{"compound": "amorphous InGaZnO4 (cooled at 3 K/ps)", "system": "In atom (bonded to 5 O; 3.63 Å from the defect) at an O vacancy holding one H (charge -1; as H on metal; the missing O was bonded to 1 In and 2 Ga; nearest metals Ga at 1.6 Å, In at 1.6 Å, Ga at 2.2 Å, In at 3.1 Å and Ga at 3.6 Å)", "method": "DFT (r2SCAN)", "remark": "not checked against measurements; a learned potential made the glass; metals trap two of the electrons, and in HSE06 such forms are almost never as stable as charge +1; without the cell's charged background, about 0.2 eV higher per unit of positive charge; with the core hole its sign may differ", "initial-state In 1s core-level binding energy shift relative to the In average in the defect-free film [eV]": -0.02, "defect-induced initial-state shift in the In 1s binding energy of the same atom [eV]": 0.06}